Q: What does r2SCAN+SOC give for Zr2Ti3Al (space group R-3m)?
A: The average DOS within approximately ±0.2 eV of the Fermi level is 1.641 states/eV per atom.

Task: estimate the WC result for Ba3LaO4 (space group C2/m).
Answer: average DOS within approximately ±0.2 eV of the Fermi level 0.207 states/eV per atom

Task: estimate the MS-B86bl result for Ca₂GaPd₃ (space group R3̄m, No. 166).
Answer: average DOS within approximately ±0.2 eV of the Fermi level 0.399 states/eV per atom

Task: estimate the r²SCAN result for TaAu3 (space group P-6m2).
Answer: average DOS within approximately ±0.2 eV of the Fermi level 0.422 states/eV per atom, Fermi-surface average of v_F 6.463 10⁵ m/s, intraband plasma frequency ω_p (isotropic average) 5.683 eV, ab-plane unscreened plasma frequency 6.123 eV, Drude plasma frequency for light polarized along c 4.679 eV and orientation-averaged ρλ product 11.39 10⁻¹⁶ Ω m²

Q: What does r2SCAN+D3(BJ) give for Ta2ZnC (space group R-3m)?
A: The average DOS within approximately ±0.2 eV of the Fermi level is 0.241 states/eV per atom and the Fermi-surface average of v_F is 4.148 10⁵ m/s.

Task: estimate the LDA result for SrCa2LiN (space group P4/mmm) (on the lattice of SrCa2AgN).
Answer: average DOS within approximately ±0.2 eV of the Fermi level 0.713 states/eV per atom

Task: estimate the rSCAN result for IrMgZn₂ (space group I4/mmm, No. 139).
Answer: average DOS within approximately ±0.2 eV of the Fermi level 0.335 states/eV per atom and Fermi-surface average of v_F 7.223 10⁵ m/s

Q: What does OFR2 give for L12 MgPt₃ (remark: doubtful)?
A: The average DOS within approximately ±0.2 eV of the Fermi level is 0.945 states/eV per atom and the Fermi-surface average of v_F is 4.037 10⁵ m/s.

Task: estimate the LAK result for tungsten monohydride (WH) (space group P6₃/mmc, No. 194) (biaxially strained by -4.5% in the (0001) plane, cell otherwise fixed).
Answer: average DOS within approximately ±0.2 eV of the Fermi level 0.318 states/eV per atom, Fermi-surface average of v_F 5.302 10⁵ m/s, strain energy per atom 91.89 meV per atom and ⟨σ_∥⟩ (tension positive) -39.35 GPa

Q: What does vdW-DF3-opt2 give for Al₃SSe (space group P2/m, No. 10)?
A: The average DOS within approximately ±0.2 eV of the Fermi level is 0.186 states/eV per atom.

Q: What does r²SCAN give for Al₃NiRu₂ (space group P3̄m1, No. 164) (under biaxial strain of +3% in the (0001) plane)?
A: The average DOS within approximately ±0.2 eV of the Fermi level is 0.228 states/eV per atom, the strain energy per atom is 29.57 meV per atom and the ⟨σ_∥⟩ (tension positive) is 11.83 GPa.

Q: What does LDA give for Au₂In₃Sb (space group P4̄m2, No. 115)?
A: The average DOS within approximately ±0.2 eV of the Fermi level is 0.398 states/eV per atom.

Q: What does HSE06 give for InN₂STi₄ (space group P6̄m2, No. 187)?
A: The average DOS within approximately ±0.2 eV of the Fermi level is 0.400 states/eV per atom.

Task: estimate the WC result for AuCuSn (space group R3̄m, No. 166).
Answer: average DOS within approximately ±0.2 eV of the Fermi level 0.355 states/eV per atom

Task: estimate the optPBE-vdW result for TaO (space group P4/nmm) (+2.4% uniaxial strain along [001]).
Answer: average DOS within approximately ±0.2 eV of the Fermi level 0.680 states/eV per atom and Fermi-surface average of v_F 3.756 10⁵ m/s

Task: estimate the MS-PBEl result for V2GeN (space group P63/mmc) (on the lattice of Ti2GeN).
Answer: average DOS within approximately ±0.2 eV of the Fermi level 0.985 states/eV per atom

Task: estimate the HSE12 result for CuNbNi₆ (space group Cmmm, No. 65) (under biaxial strain of -2% in the (001) plane).
Answer: average DOS within approximately ±0.2 eV of the Fermi level 0.275 states/eV per atom, strain energy per atom 9.606 meV per atom and ⟨σ_∥⟩ (tension positive) -6.660 GPa

Task: estimate the PBEsol result for AuCu₂Zn (space group Pmmm, No. 47) (remark: doubtful: the average over energy may be far from the value at the Fermi level itself, and can even change the other way).
Answer: average DOS within approximately ±0.2 eV of the Fermi level 0.288 states/eV per atom

Task: estimate the r²SCAN result for CdLa₃ (space group Pm3̄m, No. 221) (remark: doubtful).
Answer: average DOS within approximately ±0.2 eV of the Fermi level 1.150 states/eV per atom and Fermi-surface average of v_F 3.307 10⁵ m/s

Q: What does r2SCAN+SOC give for Pd2Cd5Cu (space group Cmmm) (on the lattice of Pd2Cd5Au)?
A: The average DOS within approximately ±0.2 eV of the Fermi level is 0.317 states/eV per atom.

Task: estimate the r²SCAN result for LaTaGe (space group P4/nmm) (on the lattice of LaZrGe).
Answer: average DOS within approximately ±0.2 eV of the Fermi level 0.833 states/eV per atom, intraband plasma frequency ω_p (isotropic average) 2.440 eV, ab-plane unscreened plasma frequency 2.693 eV, Drude plasma frequency for light polarized along c 1.831 eV, orientation-averaged ρλ product 30.73 10⁻¹⁶ Ω m² and in-plane ρλ product 26.39 10⁻¹⁶ Ω m²

Task: estimate the LDA result for cobalt monophosphide (CoP) (space group I4₁md, No. 109).
Answer: average DOS within approximately ±0.2 eV of the Fermi level 0.819 states/eV per atom and Fermi-surface average of v_F 2.838 10⁵ m/s

Q: What does BEEF-vdW give for C₄SiTiW₂ (space group P3m1, No. 156) (under biaxial strain of -1% in the (0001) plane)?
A: The average DOS within approximately ±0.2 eV of the Fermi level is 0.479 states/eV per atom, the strain energy per atom is 2.366 meV per atom and the ⟨σ_∥⟩ (tension positive) is -3.093 GPa.

Task: estimate the SCAN+rVV10 result for Mg₄PdRh (space group P4/mmm, No. 123).
Answer: average DOS within approximately ±0.2 eV of the Fermi level 0.342 states/eV per atom